Calculated properties

* rock-salt SiC (space group Fm-3m): PBE (remark: doubtful: it includes the strain energy of another functional's geometry) energy difference ΔE with respect to the P3m1 phase 770.7 meV per atom